Q: What does GGA-PBEsol give for wurtzite GaN with Sc on 20.8% of the cation sites (stress-free, one quasi-random Ga38Sc10N48 cell, single domain) (remark: the same calculation in r2SCAN+rVV10 missed its lab check)?
A: The 33 component of the piezoelectric strain tensor d is 7.0 pm/V, the 31 component of the piezoelectric strain tensor d is -3.0 pm/V, the 15 component of the piezoelectric strain tensor d is -3.7 pm/V and the d33,f of a substrate-clamped film along the c axis is 4.60 pm/V.

Task: estimate the LDA result for Pca2₁ ZrO2 with 6.25% K on cation sites, compensated by vacancies on 4.69% of O sites (at zero stress, single quasirandom Zr30K2O61 supercell without domain walls, tensor axes: 1 long axis, 3 along P (P = 0 in fluorite)) (remark: not checked against measurements; a more distorted form of the stress-free polar phase is lower).
Answer: 33 component of the piezoelectric strain tensor d -3.5 pm/V, 31 component of the piezoelectric strain tensor d 0.6 pm/V, 32 component of the piezoelectric strain tensor d -5.0 pm/V, 15 component of the piezoelectric strain tensor d -1.5 pm/V, 24 component of the piezoelectric strain tensor d 6.7 pm/V and d33,f of a substrate-clamped film along the c axis -4.99 pm/V

Task: estimate the r²SCAN result for polar orthorhombic (Pca21) HfO2 with Al on 12.5% of the cation sites and F on 6.25% of the anion sites (stress-free, one quasi-random Hf28Al4O60F4 cell, single domain, axis 1 the long one and 3 along the polarization as counted from fluorite) (remark: not checked against measurements; a more distorted form of the stress-free polar phase is lower; uncertain, as one strain is very soft).
Answer: 33 component of the piezoelectric strain tensor d -3.1 pm/V, 31 component of the piezoelectric strain tensor d -14.6 pm/V, 32 component of the piezoelectric strain tensor d -0.8 pm/V, 15 component of the piezoelectric strain tensor d -15.7 pm/V and 24 component of the piezoelectric strain tensor d 4.1 pm/V

Task: estimate the HSE06 result for polar orthorhombic (Pca21) HfO2 with Y on 12.5% of the cation sites and compensating vacancies on 3.12% of the O sites, with the dopants filling adjacent cation planes in turn, normal to the polar phase's a axis (stress-free, Hf28Y4O62 cell, single domain, axis 1 the long one and 3 along the polarization as counted from fluorite) (remark: not checked against measurements).
Answer: 33 component of the piezoelectric strain tensor d -1.3 pm/V, 31 component of the piezoelectric strain tensor d -0.6 pm/V, 32 component of the piezoelectric strain tensor d -2.3 pm/V, 15 component of the piezoelectric strain tensor d -0.8 pm/V, 24 component of the piezoelectric strain tensor d 8.8 pm/V and d33,f of a substrate-clamped film along the c axis -2.21 pm/V

Q: What does LDA give for wurtzite Zn0.67Mg0.33O with Ce on 4.17% of the cation sites and compensating vacancies on 4.17% of the cation sites (stress-free, one quasi-random Zn28Mg16Ce2O48 cell, single domain) (remark: the same calculation in r2SCAN+rVV10 missed its lab check)?
A: The 33 component of the piezoelectric strain tensor d is 21.4 pm/V, the 31 component of the piezoelectric strain tensor d is -8.8 pm/V, the 15 component of the piezoelectric strain tensor d is -10.1 pm/V and the d33,f of a substrate-clamped film along the c axis is 8.96 pm/V.

Q: What does HSE06 give for wurtzite GaN with B on 4.17% of the cation sites (stress-free, one quasi-random Ga46B2N48 cell, single domain) (remark: the same calculation in r2SCAN+rVV10 missed its lab check)?
A: The 33 component of the piezoelectric strain tensor d is 2.4 pm/V, the 31 component of the piezoelectric strain tensor d is -1.2 pm/V, the 15 component of the piezoelectric strain tensor d is -2.6 pm/V and the d33,f of a substrate-clamped film along the c axis is 1.77 pm/V.

Task: estimate the GGA-PBEsol result for wurtzite Al0.75Sc0.25N with Ca on 2.08% of the cation sites and Zr on 2.08% of the cation sites (stress-free, one quasi-random Al34Sc12ZrCaN48 cell, single domain) (remark: the same calculation in r2SCAN+rVV10 missed its lab check).
Answer: 33 component of the piezoelectric strain tensor d 19.3 pm/V, 31 component of the piezoelectric strain tensor d -7.2 pm/V, 15 component of the piezoelectric strain tensor d -3.3 pm/V and d33,f of a substrate-clamped film along the c axis 10.84 pm/V

Task: estimate the r²SCAN result for wurtzite Al0.67Sc0.33N co-doped with Zn (8.33% of cation sites) and Si (8.33% of cation sites) (fully relaxed, single Al24Sc16Si4Zn4N48 SQS, single domain) (remark: the same calculation in r2SCAN+rVV10 missed its lab check).
Answer: 33 component of the piezoelectric strain tensor d 20.0 pm/V, 31 component of the piezoelectric strain tensor d -7.3 pm/V, 15 component of the piezoelectric strain tensor d -2.8 pm/V and d33,f of a substrate-clamped film along the c axis 11.15 pm/V

Q: What does HSE06 give for polar orthorhombic (Pca21) HfO2 with Fe on 18.8% of the cation sites and compensating vacancies on 4.69% of the O sites (stress-free, one quasi-random Hf26Fe6O61 cell, single domain, axis 1 the long one and 3 along the polarization as counted from fluorite) (remark: not checked against measurements)?
A: The 33 component of the piezoelectric strain tensor d is -2.5 pm/V, the 31 component of the piezoelectric strain tensor d is -6.5 pm/V, the 32 component of the piezoelectric strain tensor d is -1.6 pm/V, the 15 component of the piezoelectric strain tensor d is -5.0 pm/V, the 24 component of the piezoelectric strain tensor d is 6.3 pm/V and the d33,f of a substrate-clamped film along the c axis is -3.99 pm/V.

Q: What does r2SCAN+rVV10 give for polar orthorhombic (Pca21) Hf0.5Zr0.5O2 with Y on 12.5% of the cation sites, Ge on 6.25% of the cation sites and compensating vacancies on 3.12% of the O sites (stress-free, one quasi-random Hf13Zr13Y4Ge2O62 cell, single domain, axis 1 the long one and 3 along the polarization as counted from fluorite) (remark: not checked against measurements; functionals disagree widely)?
A: The 33 component of the piezoelectric strain tensor d is -2.7 pm/V and the d33,f of a substrate-clamped film along the c axis is -3.34 pm/V.

Q: What does GGA-PBEsol give for wurtzite-type Al0.83Sc0.17N with gadolinium substituted on 4.17% of the cation sites (fully relaxed, single Al38Sc8Gd2N48 SQS, single domain) (remark: the same calculation in r2SCAN+rVV10 missed its lab check)?
A: The 33 component of the piezoelectric strain tensor d is 13.0 pm/V, the 31 component of the piezoelectric strain tensor d is -5.1 pm/V, the 15 component of the piezoelectric strain tensor d is -3.6 pm/V and the d33,f of a substrate-clamped film along the c axis is 7.98 pm/V.

Q: What does HSE06 give for polar orthorhombic (Pca21) Hf0.5Zr0.5O2 with S on 3.12% of the anion sites (stress-free, one quasi-random Hf16Zr16O62S2 cell, single domain, axis 1 the long one and 3 along the polarization as counted from fluorite) (remark: not checked against measurements)?
A: The 33 component of the piezoelectric strain tensor d is -2.2 pm/V, the 31 component of the piezoelectric strain tensor d is -3.2 pm/V, the 32 component of the piezoelectric strain tensor d is -2.4 pm/V, the 15 component of the piezoelectric strain tensor d is -3.2 pm/V, the 24 component of the piezoelectric strain tensor d is 7.6 pm/V and the d33,f of a substrate-clamped film along the c axis is -3.90 pm/V.

Q: What does r²SCAN give for wurtzite AlN with B on 12.5% of the cation sites and La on 12.5% of the cation sites (stress-free, one quasi-random Al36B6La6N48 cell, single domain) (remark: the same calculation in r2SCAN+rVV10 missed its lab check; uncertain, as one strain is very soft)?
A: The 33 component of the piezoelectric strain tensor d is 8.0 pm/V, the 31 component of the piezoelectric strain tensor d is -3.1 pm/V and the 15 component of the piezoelectric strain tensor d is -8.3 pm/V.

Q: What does HSE06 give for wurtzite AlN co-doped with Li (2.08% of cation sites) and Hf (4.17% of cation sites) (fully relaxed, single Al45Hf2LiN48 SQS, single domain) (remark: the same calculation in r2SCAN+rVV10 missed its lab check)?
A: The 33 component of the piezoelectric strain tensor d is 7.1 pm/V, the 31 component of the piezoelectric strain tensor d is -2.8 pm/V, the 15 component of the piezoelectric strain tensor d is -2.7 pm/V and the d33,f of a substrate-clamped film along the c axis is 5.22 pm/V.

Task: estimate the HSE06 result for Pca2_1 Hf0.5Zr0.5O2:Al with 6.25% Al on the cation sublattice and 1.56% compensating plus 3.12% uncompensated V_O on the O sublattice (at zero stress, single quasirandom Hf15Zr15Al2O61 supercell without domain walls, tensor axes: 1 long axis, 3 along P (P = 0 in fluorite)) (remark: not checked against measurements; uncertain, as one strain is very soft).
Answer: 33 component of the piezoelectric strain tensor d -2.4 pm/V, 31 component of the piezoelectric strain tensor d -5.9 pm/V, 32 component of the piezoelectric strain tensor d -0.6 pm/V, 15 component of the piezoelectric strain tensor d -6.8 pm/V and 24 component of the piezoelectric strain tensor d 10.6 pm/V

Task: estimate the r2SCAN+rVV10 result for wurtzite GaN co-doped with Zn (4.17% of cation sites) and Nb (2.08% of cation sites) (fully relaxed, single Ga45Zn2NbN48 SQS, single domain) (remark: this method missed its lab check).
Answer: 33 component of the piezoelectric strain tensor d 2.9 pm/V, 31 component of the piezoelectric strain tensor d -1.5 pm/V, 15 component of the piezoelectric strain tensor d -3.2 pm/V and d33,f of a substrate-clamped film along the c axis 2.14 pm/V

Q: What does r2SCAN+rVV10 give for polar orthorhombic (Pca21) ZrO2 with Lu on 12.5% of the cation sites and Nb on 12.5% of the cation sites (stress-free, one quasi-random Zr24Lu4Nb4O64 cell, single domain, axis 1 the long one and 3 along the polarization as counted from fluorite) (remark: not checked against measurements)?
A: The 33 component of the piezoelectric strain tensor d is -2.8 pm/V, the 31 component of the piezoelectric strain tensor d is -4.5 pm/V, the 32 component of the piezoelectric strain tensor d is -3.1 pm/V, the 15 component of the piezoelectric strain tensor d is -3.8 pm/V, the 24 component of the piezoelectric strain tensor d is 9.7 pm/V and the d33,f of a substrate-clamped film along the c axis is -5.02 pm/V.

Task: estimate the HSE06 result for wurtzite-type ZnO with calcium substituted on 8.33% of the cation sites (fully relaxed, single Zn44Ca4O48 SQS, single domain) (remark: the same calculation in r2SCAN+rVV10 missed its lab check).
Answer: 33 component of the piezoelectric strain tensor d 14.0 pm/V, 31 component of the piezoelectric strain tensor d -6.4 pm/V, 15 component of the piezoelectric strain tensor d -10.0 pm/V and d33,f of a substrate-clamped film along the c axis 7.02 pm/V

Task: estimate the r2SCAN+rVV10 result for polar Pca2₁ ZrO2 with cation-site Al and anion-site F fractions of 3.12% and 1.56% respectively (at zero stress, single quasirandom Zr31AlO63F supercell without domain walls, tensor axes: 1 long axis, 3 along P (P = 0 in fluorite)) (remark: not checked against measurements).
Answer: 33 component of the piezoelectric strain tensor d -2.4 pm/V, 31 component of the piezoelectric strain tensor d -3.5 pm/V, 32 component of the piezoelectric strain tensor d -3.1 pm/V, 15 component of the piezoelectric strain tensor d -3.8 pm/V, 24 component of the piezoelectric strain tensor d 8.4 pm/V and d33,f of a substrate-clamped film along the c axis -4.40 pm/V

Q: What does r2SCAN+rVV10 give for wz-GaN with Ge and compensating vacancies on 18.8% and 6.25% of the cation lattice sites, respectively (fully relaxed, single Ga36Ge9N48 SQS, single domain) (remark: this method missed its lab check)?
A: The 33 component of the piezoelectric strain tensor d is 2.9 pm/V, the 31 component of the piezoelectric strain tensor d is -1.5 pm/V, the 15 component of the piezoelectric strain tensor d is -3.4 pm/V and the d33,f of a substrate-clamped film along the c axis is 2.20 pm/V.

Task: estimate the LDA result for wurtzite Al0.67Sc0.33N with O on 12.5% of the anion sites and compensating vacancies on 4.17% of the cation sites (stress-free, one quasi-random Al30Sc16N42O6 cell, single domain) (remark: the same calculation in r2SCAN+rVV10 missed its lab check).
Answer: 33 component of the piezoelectric strain tensor d 32.2 pm/V, 31 component of the piezoelectric strain tensor d -11.0 pm/V, 15 component of the piezoelectric strain tensor d -2.4 pm/V and d33,f of a substrate-clamped film along the c axis 16.16 pm/V

Q: What does LDA give for wurtzite-type Al0.75Sc0.25N with lanthanum substituted on 12.5% of the cation sites (fully relaxed, single Al30Sc12La6N48 SQS, single domain) (remark: the same calculation in r2SCAN+rVV10 missed its lab check)?
A: The 33 component of the piezoelectric strain tensor d is 23.3 pm/V, the 31 component of the piezoelectric strain tensor d is -9.6 pm/V, the 15 component of the piezoelectric strain tensor d is -6.9 pm/V and the d33,f of a substrate-clamped film along the c axis is 12.04 pm/V.

Q: What does r2SCAN+rVV10 give for wz-Al0.75Sc0.25N with Zr and compensating vacancies on 12.5% and 4.17% of the cation lattice sites, respectively (fully relaxed, single Al28Sc12Zr6N48 SQS, single domain) (remark: this method missed its lab check)?
A: The 33 component of the piezoelectric strain tensor d is 25.5 pm/V, the 31 component of the piezoelectric strain tensor d is -8.6 pm/V, the 15 component of the piezoelectric strain tensor d is -1.6 pm/V and the d33,f of a substrate-clamped film along the c axis is 14.78 pm/V.

Q: What does r2SCAN+rVV10 give for wurtzite ZnO with Cd on 41.7% of the cation sites (stress-free, one quasi-random Zn28Cd20O48 cell, single domain) (remark: this method missed its lab check; the gap is narrow, which makes responses unsure)?
A: The 33 component of the piezoelectric strain tensor d is 24.1 pm/V, the 31 component of the piezoelectric strain tensor d is -11.5 pm/V, the 15 component of the piezoelectric strain tensor d is -22.3 pm/V and the d33,f of a substrate-clamped film along the c axis is 9.00 pm/V.